Computed values

rhombohedral KO3I, (11-20) slab, 12.3 Å thick film / HSE06@PBE / electron affinity: 2.59 eV
CsKMnCl4Br2 (I-4m2) / WC / maximum site-projected spin moment: 2.821 Bohr magnetons
PuRh3 (Pm-3m) / DFT-LDA / density of states N(E) averaged over approximately EF ± 0.4 eV: 3.423 states/eV per atom
Sc2TiRh5B2 (P4/mbm), substitutional Se on the B site, 1 out of 8 / HSE (remark: doubtful: it includes the strain energy of another functional's geometry) / substitutional energy: 1.78 eV
KLaSn2O6 (I-42m) / WC / calculated electronic band gap: 1.70 eV
Mg2Y3Au3In (Amm2) / r²SCAN / ΔEf: -0.81 eV per atom
NiCu4 (I4/mmm), (101) surface, 5.0 Å film / HISS (remark: doubtful: it includes the strain energy of another functional's geometry) / surface energy σ: 1.70 J m⁻²
Hf3Zn2In (P4/mmm) / r²SCAN+rVV10 / density of states N(E) averaged over approximately EF ± 0.2 eV: 0.715 states/eV per atom